monoclinic hafnium(IV) oxide (P2$_1$/c), Cr$_\text{Hf}$ center, charge -2, spin 2, about C1 symmetry, nucleus: O with 2 Hf at 1.97 to 2.08 Å and 1 Cr at 1.98 Å, 1.98 Å from the atom with the most spin / PBEsol on HSE06 geometries / ¹⁷O Fermi contact term 0.82 MHz / ¹⁷O anisotropic HFCC A$_{aniso}$ (A∥ = A$_{iso}$ + 2A_aniso) 0.75 MHz / e²qQ/h for ¹⁷O 0.88 MHz / ∫(ρ↑ − ρ↓) dV over the atom's Voronoi cell 0.049 electrons